CBr2OS (P21/c) was studied in HSE06+D3(BJ), where its electron band mass equals 2.46 mₑ.

PdTe2Br6 (#2) was studied in r2SCAN+D3(BJ), where its formation energy equals -0.56 eV/atom.

Within PET-OMat-S (machine-learned potential), TaW2SiMo2 (#139) is found to have a formation energy of -0.01 eV/atom.

Sn2NbTe4 (#12) (on the lattice of Ti2NbTe4) was studied in PBEsol, where its electronic DOS in a window of about ±0.2 eV centered on the Fermi energy equals 0.662 states/eV per atom.

Within SevenNet-0 (machine-learned potential), Y12InSn3 (#123) is found to have an elastic stiffness coefficient c44 of 14.16 GPa, a ν (Hill average) of 0.398, a longitudinal sound velocity vl (polycrystalline) of 3.443 km/s, a polycrystalline transverse sound velocity of 1.415 km/s and an elastic-constant Debye temperature TD of 155.6 K.

Co3Cu8 (C2/m) was studied in SevenNet-l3i5 (machine-learned potential), where its formation energy equals 0.07 eV/atom.

Within r2SCAN, NiAs-type PdTe is found to have an elastic stiffness coefficient c13 of 77.94 GPa, an elastic stiffness coefficient c33 of 149.8 GPa, an elastic stiffness coefficient c44 of 16.45 GPa, a ν (Hill average) of 0.412, a longitudinal sound velocity vl (polycrystalline) of 3.834 km/s and a polycrystalline transverse sound velocity of 1.482 km/s.

Within OFR2, Cu2HgSiS4 (#121) (at 4 GPa) is found to have a cell volume per atom of 18.2 Å3/atom.